Calculations on tetragonal ThBiSe (P4/nmm, no. 129) with PBEsol yield a ΔHf of -1.13 eV/atom.

Calculations on cubic BaCaYTaO6 (F-43m, no. 216) with PBE0@PBE yield a calculated Eg of 5.90 eV.

With PBE, we obtain for trigonal AgScO2 (P3m1, no. 156) a volume of 15.8 Å3/atom.

Calculations on orthorhombic Sc3Co2Si3 (Cmcm, no. 63) with TPSS yield a N(E) within ~0.4 eV of EF of 0.666 states/eV per atom.

Calculations on tetragonal YSc2InN4 (I4/mmm, no. 139) with AM05 yield a volume of 12.5 Å3/atom.

Calculations on an ultrathin sheet of ordered W0.5Mo0.5S2 (+4% biaxial strain in its plane) with PET-OMat-S (machine-learned potential) yield a strain energy per atom of 43.55 meV/atom and an avg. in-plane σ2D (tension > 0) of 5.661 N/m.

With SevenNet-0 (machine-learned potential), we obtain for PbSnZr2O6 (P4/mmm) a volume of 14.8 Å3/atom.

With PBE, we obtain for Ba2SnZrO6 (P4/mmm) a ΔHf of -2.75 eV/atom.

With PET-OMat-S (machine-learned potential), we obtain for hexagonal NiPd (P-6m2, no. 187) a ΔHf of 0.08 eV/atom.

With PBE, we obtain for rhombohedral Mg2HfSiO6 (R3, no. 146) (+2.4% uniaxial strain along [0001]) a strain energy per atom of 3.707 meV/atom and a uniaxial stress σ (positive in tension) of 5.081 GPa.

With PBE, we obtain for trigonal La2Y2Al2O9 (P3m1, no. 156) an electron effective mass m* of 0.67 m0.

With r2SCAN, we obtain for orthorhombic BaSrZr2O6 (Amm2, no. 38) (remark: doubtful: it includes the strain energy of another functional's geometry) a ΔHf of -3.61 eV/atom.